NbWMo2Se8 (P-6m2) was studied in GFN1-xTB (tight binding), where its density of electronic states g(E) within roughly 0.4 eV on either side of the Fermi level equals 0.284 states/eV per atom.